Computed values

r2SCAN+U+rVV10 gives K3Na3FeCl8 in #12 a minimum iron–chlorine bond distance d_min of 2.52 Å, a minimum sodium–chlorine bond distance d_min of 2.79 Å and a minimum potassium–chlorine bond distance d_min of 3.05 Å.